Calculated properties

- Lu3CuO6 (P-1), at 300 kelvin: r²SCAN median phonon mean free path for heat conduction 82 nm, median speed of heat-carrying phonons 2.7 km/s, median relaxation time τ of the heat carriers 31 ps